DFT results

## Sc_Mo point defect in suspended monolayer 2H-MoSe2
DFT-HSE06 results
remark: a lower bound, as the guest's own compounds aren't counted; not checked against measurements
formation energy when neutral (Mo-rich, with Sc from hcp Sc): 0.04 eV
formation energy when neutral (Se-rich, with Sc from hcp Sc): -2.27 eV